DFT results

With r2SCAN+rVV10, we obtain for the etch step (*Si)SiF3 + HF(g) → *SiH + SiF4(g) (HF breaking the last Si-Si back bond; once the site has reacted with 2 HF) on (100)-oriented Si0.5Ge0.5 with a 2×1 surface whose dimer atoms each carry one H (initial-state bond distances at the Si site: 1.58, 1.59 and 1.59 Å to F, 2.33 Å to another Si, with the 2.33 Å bond breaking, surface cell of 1.22 nm²) (remark: this method missed its lab check on barriers; may include the relief of strain in an etched pit; one random arrangement of the alloy) an energy barrier for the back reaction from the adsorbed product complex of 2.87 eV.
With ωB97M-V//r2SCAN+rVV10, we obtain for the ligand transfer F* + AlCl(CH3)2 → Cl* + AlF(CH3)2, which hands Cl to a top Ga atom (originally bonded to 3 F and 2 O; already with 2 Cl in place of as many F) on fluorinated β-Ga2O3(010), with 11.6 F per nm² (1.37 nm² cell) (remark: r2SCAN+rVV10 missed its lab check on barriers; a higher saddle may lie on the way; other bonds change too; the surface is metastable, as it has a lower form) an energy barrier of the back reaction from the adsorbed products of 0.32 eV.
Calculations on an O vacancy near the interface of HfO2/SiO2 on the Si(001) substrate (0.3 Å into the Si from interface 1, the upper (001) face of Si against SiO2, total charge +1, reaction: Si-H-Si → Si-Si + H on a nearby anion) with r2SCAN meta-GGA (remark: one path at one site in one model; the products have a lower arrangement; not checked against measurements) yield an activation energy of the reverse reaction of 1.35 eV and a ΔE = E_final − E_initial of 0.86 eV.
With HISS, we obtain for a •C≡C3 dangling-bond defect centered on a top-layer Si site near the SiO2/4H-SiC{0001} interface (model 4) (0.9 Å into the 4H-SiC from interface 1, the Si face, (0001), of 4H-SiC against SiO2, total charge +1, reaction: C-H + H in a bond of the channel → bare C + H2) (remark: one path at one site in one model; the bonds that change differ from those named; the same calculation in HSE06 missed its lab check) an activation energy of the reverse reaction of 0.78 eV.
With r2SCAN meta-GGA, we obtain for a missing O atom near the interface of Al2O3 on In0.5Ga0.5As(001) terminated by cations (5.8 Å into the amorphous Al2O3 from interface 1, the upper cation-terminated (001) face of In0.5Ga0.5As against Al2O3, total charge +1, reaction: H in the O vacancy → the vacancy + H on a nearby anion) (remark: one path at one site in one model; the products have a lower arrangement; not checked against measurements) an activation energy of the reverse reaction of 0.07 eV and a ΔE = E_final − E_initial of 2.37 eV.
With RPBE//r2SCAN+rVV10, we obtain for the etch step (*N)2SiF2 + H2O(g) → (*N)SiF2(OH) + *NH (H2O breaking the Si-N back bond; once the site has reacted with 1 HF; the site also has a dative bond to *NH) on NH2/NH-terminated a-Si3N4 (4.3 NH2 nm⁻², 4.3 NH nm⁻²) (at the Si that starts bonded to F at 1.64, F at 1.68, N at 1.86, N at 1.96 and N at 1.97 Å, whose 1.96 Å bond breaks, 1.16 nm² cell) (remark: r2SCAN+rVV10 missed its lab check on barriers; a barrierless path may exist; a higher saddle may lie on the way; its edge-sharing tetrahedra may be unusually reactive; one patch of a glass that a learned potential made; one site of one small amorphous model; other bonds change too; the saddle covers only a later part of the step; the saddle covers only part of the step; the surface is metastable, as it has a lower form) an activation energy of the reverse reaction of 1.74 eV.
Calculations on an O vacancy near the interface of amorphous Al2O3 on amorphous In3GaZn2O8 (1.3 Å into the amorphous Al2O3 from interface 1, total charge +1, reaction: H in the O vacancy → the vacancy + H on a nearby anion) with HISS (remark: one path at one site in one model; an end point may not be fully relaxed; not checked against measurements) yield an activation energy of the reverse reaction of 1.16 eV.
With r2SCAN+rVV10, we obtain for the reaction C3H8(g) → CH(CH3)2* + H* (dissociative adsorption) at two neighbouring atoms of a step's edge (bare Si and bare Si) on 4H-SiC(000-1) with single-bilayer steps and hydrogen passivation everywhere but the reaction site (cell cross-section 2.62 nm² parallel to the surface) (remark: this method missed its lab check on barriers; a spin crossing wasn't calculated) a reverse reaction barrier of 3.12 eV.
Calculations on the reaction Ga(CH3)3(g) + H* → Ga(CH3)2* + CH4(g) (exchange with a surface group; the molecule's C atom bonds to the surface group's H atom, and the rest of the molecule stays on the surface) at a surface Al atom on H-terminated AlN(0001) (θ_H = 0.75 ML, cell area 1.00 nm²) with RPBE//r2SCAN+rVV10 (remark: not checked against measurements; other bonds change too; the product isn't quite the equation's) yield a reverse barrier height with respect to the products in their adsorbed state of 1.47 eV.
Calculations on the reaction SiCl4 → SiCl3* + Cl* (dissociative adsorption) on bare Ru(0001) (1.01 nm² cell) with rev-vdW-DF2//r2SCAN+rVV10 (remark: r2SCAN+rVV10 missed its lab check on barriers; other bonds change too) yield a reverse reaction barrier of 2.73 eV.
With rev-vdW-DF2//r2SCAN+rVV10, we obtain for the reaction AsH2* + H* → AsH* + H2(g) (elimination from an adsorbed fragment; the group's H leaves with the other site's H) at a threefold atom at the trench's edge and the dimer atom that it bears (Ga-AsH2 and As-H) on otherwise clean GaAs(001) with the β2(2×4) reconstruction (cell cross-section 2.55 nm² parallel to the surface) (remark: not checked against measurements; the path's product lies well above the lowest) a reverse barrier height with respect to the products in their adsorbed state of 0.07 eV.
With HSE06 hybrid DFT, we obtain for an O vacancy near the interface of monoclinic HfO2(001) on amorphous SiO2 (5.9 Å into the monoclinic HfO2 from interface 1, total charge +2, reaction: H in the O vacancy + H on a nearby anion → the vacancy + H2) (remark: one path at one site in one model; not checked against measurements) an activation energy of the reverse reaction of 0.09 eV.
Calculations on the etch step (*Si)Si(OH)3 + H2O(g) + NH3(g) → *SiH + NH3(g) + Si(OH)4(g) (H2O breaking the last Si-Si back bond, with NH3 as the proton's relay; once the site has reacted with 2 H2O) on Si(111) surface with each topmost Si atom bonded to one H atom (computational cell spanning 1.15 nm² in the surface plane) with rev-vdW-DF2//r2SCAN+rVV10 (remark: r2SCAN+rVV10 missed its lab check on barriers; a higher saddle may lie on the way; may include the relief of strain in an etched pit) yield an energy barrier for the back reaction from the adsorbed product complex of 1.60 eV.
With r2SCAN meta-GGA, we obtain for an O vacancy near the interface of amorphous HfO2 on amorphous InGa3Zn2O8 (0.7 Å into the amorphous InGa3Zn2O8 from interface 1, total charge 0, reaction: the O vacancy + H2 → 2 H on its cations) (remark: one path at one site in one model; an end point may not be fully relaxed; more than one step, with one saddle converged; the products have a lower arrangement; not checked against measurements) an activation energy of the reverse reaction of 0.41 eV.
Calculations on a Si dangling bond back-bonded to three Si atoms near the SiO2/Si(001) interface (0.7 Å into the Si from interface 2, total charge 0, reaction: Si• + H2 → Si-H + H) with LC-ωPBE (remark: one path at one site in one model; the released atom ends up bonded, not free; an end point may not be fully relaxed; more than one step, with one saddle converged; the path dips below its end; the same calculation in HSE06 missed its lab check) yield an activation energy of the reverse reaction of 0.96 eV.
Calculations on a Ge dangling bond (backed by two Si and one Ge) near the interface of SiO2 on relaxed Si0.75Ge0.25(001) (0.9 Å into the Si0.75Ge0.25 from interface 1, total charge +1, reaction: Ge-H + H on an anion → bare Ge + H2) with HSE06 hybrid DFT (remark: one path at one site in one model; this method missed its lab check) yield an activation energy of the reverse reaction of 0.44 eV.
With rev-vdW-DF2//r2SCAN+rVV10, we obtain for the etch step *GaF + HF(g) → *GaF-F + H (on 1 N) (HF splitting its H-F bond) on GaN(0001), with three F for every four top Ga atoms (site with one N atom initially bonded to four Ga atoms (1.95, 1.95, 1.95, 1.97 Å), 1.05 nm² surface cell) (remark: not checked against measurements; a higher saddle may lie on the way; a lower path may exist; the polar slab has an unscreened field; the saddle covers only a later part of the step; the saddle covers only part of the step) an Ea,rev of 0.62 eV.
Calculations on oxygen vacancy near the a-HfO2/a-InGaZn4O7 interface (1.8 Å into the amorphous InGaZn4O7 from interface 1, total charge 0, reaction: the O vacancy + H2 → 2 H on its cations) with r2SCAN+rVV10 (remark: one path at one site in one model; more than one step, with one saddle converged; not checked against measurements) yield an activation energy of the reverse reaction of 1.12 eV.
With r2SCAN+rVV10, we obtain for the etch step (*Ge)GeF3 + HF(g) → *GeH + GeF4(g) (HF breaking the last Ge-Ge back bond; once the site has reacted with 2 HF) on Ge(111) surface with each topmost Ge atom bonded to one H atom (computational cell spanning 1.25 nm² in the surface plane) (remark: this method missed its lab check on barriers; a barrierless path may exist; may include the relief of strain in an etched pit; other bonds change too) a reverse barrier from an intermediate of 0.76 eV.
With RPBE, we obtain for an unsaturated bond on a Ga atom bonded to three N atoms, close to the interface of SiO2 on the polar faces of Al0.25Ga0.75N (0.6 Å into the Al0.25Ga0.75N from interface 1, the metal face, (0001), of Al0.25Ga0.75N against SiO2, total charge 0, reaction: among the atoms of Ga• + HF, a step that breaks O-H and forms O-H) (remark: one path at one site in one model; a more direct path may be much lower; more than one step, with one saddle converged; not checked against measurements) an activation energy of the reverse reaction of 0.41 eV.
With HSE06 hybrid DFT, we obtain for a regular Ge-Ge bond near the interface of nitrided GeO2 on Ge(001) (1.1 Å into the Ge from interface 2, total charge +1, reaction: Ge-H-Ge → Ge-Ge + H on a nearby anion) (remark: one path at one site in one model; the products have a lower arrangement; not checked against measurements) an activation energy of the reverse reaction of 2.46 eV and a ΔE = E_final − E_initial of -0.69 eV.
Calculations on the reaction O-H* + SiMe3(NC4H8) → O-SiMe3* + pyrrolidine (first ligand exchange) on α-cristobalite SiO2(101) with 4.9 single silanols per nm² (1.63 nm² cell) with ωB97M-V//r2SCAN+rVV10 (remark: r2SCAN+rVV10 missed its lab check on barriers; a higher saddle may lie on the way; a lower path may exist; the by-product is still bonded) yield a reverse barrier height with respect to the products in their adsorbed state of 0.01 eV.
Calculations on a regular Hf-O bond near the interface of HfO2 on Si(001) (1.7 Å into the amorphous HfO2 from interface 1, the upper (001) face of Si against HfO2, total charge 0, reaction: among the atoms of Hf-O + H2, a step that breaks Si-O and H-H and forms Si-H, O-Hf and O-H) with HSE06 hybrid DFT (remark: one path at one site in one model; a more direct path may be much lower; an end point may not be fully relaxed; more than one step, with one saddle converged; not checked against measurements) yield an activation energy of the reverse reaction of 1.03 eV.
Calculations on O vacancy near the amorphous SiO2/amorphous InGaZnO4 interface (model 2) (6.6 Å into the amorphous InGaZnO4 from interface 1, total charge +1, reaction: H in the O vacancy → the vacancy + H on a nearby anion) with HSE06 hybrid DFT (remark: one path at one site in one model; the products have a lower arrangement; not checked against measurements) yield an activation energy of the reverse reaction of 1.21 eV and a ΔE = E_final − E_initial of 0.21 eV.